First-principles data

Crystal; System; Theory; Remark; Result
SiBrI* → SiBr* + I* on the Mo/Si-terminated (110) surface of tetragonal MoSi2; -; harmonic transition-state theory on RPBE//rev-vdW-DF2; no saddle, as the path falls straight to the products; "log10 of the forward rate constant in s⁻¹ at 200 °C 11.2; log10 of the forward rate constant in s⁻¹ at 300 °C 11.4; log10 of the forward rate constant in s⁻¹ at 400 °C 11.6; base-10 logarithm of the per-site reverse rate constant in s⁻¹ at 300 °C and unit coverages 9.9"
reaction SiH3N(CH3)2* → N(CH3)2* + SiH3* on Si-terminated IrSi(011) (axes b < a < c) precovered with 3.8 N(CH3)2 per nm²; 1.57 nm² cell; harmonic transition-state theory on RPBE//rev-vdW-DF2; "the layer rearranges into a higher form than its reference, and a lower one may exist; it may split as it lands; only an estimate, as no saddle converged; may be too fast, as any rise to the separated fragments isn't counted; the reactant is unbound in this method, so this means little"; "log10 of the forward rate constant in s⁻¹ at 200 °C 10.5; log10 of the forward rate constant in s⁻¹ at 300 °C 10.9; log10 of the forward rate constant in s⁻¹ at 400 °C 11.1"
Ru(OH)_ads → Ru_ads + OH_ads step on the Al/Ru-terminated RuAl(110) surface; -; harmonic transition-state theory on rev-vdW-DF2; this method missed its lab check on barriers; "log10 of the forward rate constant in s⁻¹ at 200 °C 5.9; log10 of the forward rate constant in s⁻¹ at 300 °C 6.9; log10 of the forward rate constant in s⁻¹ at 400 °C 7.6; base-10 logarithm of the per-site reverse rate constant in s⁻¹ at 300 °C and unit coverages 8.4"
CHC(C)NCCHN* fragmentation step giving CHC(C)N* + CCHN* on a CoSi2(110) slab with an Co/Si mixed termination; -; harmonic transition-state theory on optB88-vdW//rev-vdW-DF2; the same calculation in rev-vdW-DF2 missed its lab check on barriers; "log10 of the forward rate constant in s⁻¹ at 200 °C 5.0; log10 of the forward rate constant in s⁻¹ at 300 °C 6.5; log10 of the forward rate constant in s⁻¹ at 400 °C 7.5; base-10 logarithm of the per-site reverse rate constant in s⁻¹ at 300 °C and unit coverages -3.9"
conversion of NH3* and Br* to NH2* and HBr* on the Si-terminated (210) facet of HfSi (unit cell with b < c < a); -; harmonic transition-state theory on r2SCAN+rVV10//rev-vdW-DF2; "the same calculation in rev-vdW-DF2 missed its lab check on barriers; a lower path, on which other bonds change too, may exist"; "log10 of the forward rate constant in site⁻¹ s⁻¹ at 200 °C and unit coverages -10.4; log10 of the forward rate constant in site⁻¹ s⁻¹ at 300 °C and unit coverages -6.4; log10 of the forward rate constant in site⁻¹ s⁻¹ at 400 °C and unit coverages -3.6; base-10 logarithm of the per-site reverse rate constant in s⁻¹ at 300 °C and unit coverages 9.2"
the reaction MoH2Cp2* + H* → MoHCp2* + H2* on Mo(110) precovered with 4.6 H per nm²; 1.75 nm² cell; harmonic transition-state theory on RPBE//rev-vdW-DF2; "an adsorbate's ring lies on the surface, and has nearly left its metal; only an estimate, as no saddle converged; may be too fast, as any rise to the separated fragments isn't counted"; "log10 of the forward rate constant in site⁻¹ s⁻¹ at 200 °C and unit coverages -11.2; log10 of the forward rate constant in site⁻¹ s⁻¹ at 300 °C and unit coverages -6.9; log10 of the forward rate constant in site⁻¹ s⁻¹ at 400 °C and unit coverages -3.9"
reaction H2O* + Cl* → HCl* + OH* on the Si/Ti-terminated Ti5Si3(0001) surface; -; harmonic transition-state theory on RPBE//rev-vdW-DF2; the program warned about an electronic state; "log10 of the forward rate constant in site⁻¹ s⁻¹ at 200 °C and unit coverages -0.2; log10 of the forward rate constant in site⁻¹ s⁻¹ at 300 °C and unit coverages 2.1; log10 of the forward rate constant in site⁻¹ s⁻¹ at 400 °C and unit coverages 3.7; base-10 logarithm of the per-site reverse rate constant in s⁻¹ at 300 °C and unit coverages 9.0"
the reaction Ru(CH2CHCHCH2)(CO)3* → Ru(CH2CHCHCH)(CO)3* + H* on Ru(0001) precovered with 10.1 O per nm²; 1.59 nm² cell; harmonic transition-state theory on rev-vdW-DF2; "this method missed its lab check on clean surfaces' barriers; a ligand is bound by another atom than usual; may be too fast, as any rise to the separated fragments isn't counted"; "log10 of the forward rate constant in s⁻¹ at 200 °C 3.5; log10 of the forward rate constant in s⁻¹ at 300 °C 5.1; log10 of the forward rate constant in s⁻¹ at 400 °C 6.3"